DFT results

| Formula | Symmetry | System | Functional | Cell volume per atom [Å^3/atom] |
|---|---|---|---|---|
| TaSbO5 | I4mm | - | PET-OMAD-S+D3(BJ) (machine-learned potential) | 18.3 |
| In3N2As | Imm2 | -2% isotropic strain within the (001) plane | DFT-PBEsol | 18.7 |
| MgHg4Se3Te2 | R3m | - | PET-OMat-S (machine-learned potential) | 32.5 |
| B20 cobalt monosilicide | - | - | AM05 | 10.5 |